{"formula": "TaRe", "sg": "Pm-3m, no. 221", "xc": "r²SCAN", "bulk modulus [GPa]": 299}